Br3Cs5FH (Cm, No. 8) | HSE06 (remark: doubtful: it includes the strain energy of another functional's geometry) | alloy formation enthalpy from the C2/m parent compounds Cs5HF4 and Cs5HBr4: 27.53 meV per atom